Simulation summary

We ran PBEsol on HSE06 geometries on a Si dangling bond (backed by three Si, a model of the Pb1 centre) (charge 0; spin moment 1 μB; 1.1 Å into the Si from the interface; nearest its centre are Si at 0.0 Å, Si at 2.3 Å and Si at 2.3 Å) in a stack of SiO2 on Si(001) under 1.5% biaxial tension (remark: atoms' shifts narrowly missed their lab check; one small model of the interface) and found that its defect-induced Si 2p core-level binding-energy shift without final-state effects, for an individual atom 0.0 Å from the defect centre is 0.22 eV, its change in Si 2p binding energy on introducing the defect (initial-state model, 2-atom average at 2.3 Å from the defect centre) is 0.04 eV, its defect-induced Si 2p core-level binding-energy shift without final-state effects, for an individual atom 2.4 Å from the defect centre is 0.06 eV, its change in O 1s binding energy on introducing the defect (initial-state model, 2-atom average at 3.3 Å from the defect centre) is -0.01 eV, its change in O 1s binding energy on introducing the defect (initial-state model, 2-atom average at 3.4 Å from the defect centre) is 0.03 eV and its defect-induced Si 2p core-level binding-energy shift without final-state effects, for an individual atom 3.5 Å from the defect centre is 0.05 eV.